We ran r2SCAN + spin-orbit coupling on Ru4CrV3 (space group Pmmm) and found that its MAE density is 0.088 MJ/m³ and its magnetocrystalline energy is 0.015 meV per magnetic atom.
When YGdNa2O4 (space group I-4m2) is calculated with r2SCAN + spin-orbit coupling, the MAE density is 0.030 MJ/m³ and the magnetocrystalline energy is 0.020 meV per magnetic atom.
When ordered Cs0.5Rb0.5EuBi (space group P4mm) is calculated with r2SCAN + spin-orbit coupling, the MAE density is 0.0078 MJ/m³ and the magnetocrystalline energy is 0.0067 meV per magnetic atom.
When Co10Mn4VSi5 (space group R-3m) is calculated with r2SCAN + spin-orbit coupling, the MAE density is -0.065 MJ/m³ and the magnetocrystalline energy is -0.0064 meV per magnetic atom.
When Co5Hf6 (space group Immm) is calculated with r2SCAN + spin-orbit coupling, the MAE density is 0.14 MJ/m³ and the magnetocrystalline energy is 0.032 meV per magnetic atom.
When Pd5Co3 (space group P4/mmm) is calculated with r2SCAN + spin-orbit coupling, the MAE density is 1.42 MJ/m³, the magnetocrystalline energy is 0.32 meV per magnetic atom, the anisotropy field is 4.3 T, the dimensionless magnetic hardness (κ) is 1.60 and the theoretical (BH)_max is 138 kJ/m³.
We ran r2SCAN + spin-orbit coupling on SnCrAgS3 (space group Cmcm) and found that its MAE density is 0.11 MJ/m³ and its magnetocrystalline energy is 0.088 meV per magnetic atom.
When Pb3CoZr5 (space group P6_3/mcm) is calculated with r2SCAN + spin-orbit coupling, the MAE density is 0.0054 MJ/m³ and the magnetocrystalline energy is 0.0066 meV per magnetic atom.
When Zn2Ni4Mn2C (space group I4/mmm) is calculated with r2SCAN + spin-orbit coupling, the MAE density is -1.26 MJ/m³ and the magnetocrystalline energy is -0.13 meV per magnetic atom.
When Al2Ir2Co3Ti (space group P-4m2) is calculated with r2SCAN + spin-orbit coupling, the MAE density is -4.09 MJ/m³ and the magnetocrystalline energy is -0.88 meV per magnetic atom.
We ran r2SCAN + spin-orbit coupling on Ga2Ni15Y2 (space group R-3m) and found that its MAE density is 0.13 MJ/m³, its magnetocrystalline energy is 0.013 meV per magnetic atom, its anisotropy field is 1.1 T, its dimensionless magnetic hardness (κ) is 1.35 and its theoretical (BH)_max is 18 kJ/m³.
We ran r2SCAN + spin-orbit coupling on Rb2TcI2Br4 (space group C2/m) and found that its MAE density is 0.0013 MJ/m³ and its magnetocrystalline energy is 0.0026 meV per magnetic atom.